Calculated properties

[DFT-HSE06] Ba3(AsO4)2 (space group R-3m), interstitial As: transition level above valence band (+3/+1) = 2.55 eV, transition level below conduction band (+3/+1) = 3.73 eV, transition level above valence band (+1/-1) = 3.58 eV, transition level below conduction band (+1/-1) = 2.70 eV, transition level above valence band (-1/-3) = 4.84 eV, transition level below conduction band (-1/-3) = 1.44 eV
[DFT-r2SCAN] Cu3Au-type Ni₃Pt, dilute Zn solute (remark: it replaces Ni): heat of solution at saturation = 0.29 eV, change of volume = 2.4 Å³ per solute atom
[r2SCAN with HSE06 band edges] CaGa₂As₂ (space group #166), N substitutional on As (N_As) (remark: further charges may be stable): transition level above valence band (0/-2) = 0.21 eV, transition level below conduction band (0/-2) = 0.18 eV
[DFT-r2SCAN] Nb₂RhAl₃ (space group #194), (101̄1) facet, top layer Nb, then NbAl: work function = 4.00 eV
[r2SCAN with HSE06 band edges] sulvanite-type Cu₃TaS₄, P substitutional on S (P_S), under the most favorable growth conditions for the defect (remark: further charges may be stable): formation energy with Fermi level in mid gap = 0.92 eV
[DFT-r2SCAN] Ti₆O (space group #162), (21̄1̄1) facet, top layer 3 Ti, then O: outer atoms move out from slab middle (Ti) = -0.10 Å
[DFT-HSE06] AlN (space group P63mc), As migration by the vacancy mechanism, wurtzite, on N's site, paired with a vacancy of N, charge +1: migration barrier (within the (0 0 1) plane) = 4.97 eV, top of the highest hop in which the guest moves = 3.42 eV
[PBE0] wurtzite ZnO (space group P63mc), F on O's site next to N on O's site: binding energy (positive if they attract) (F_O(+1) + N_O(0) → F_O–N_O(+1)) = 0.11 eV, binding energy (positive if they attract) (F_O(+1) + N_O(-1) → F_O–N_O(0)) = 0.55 eV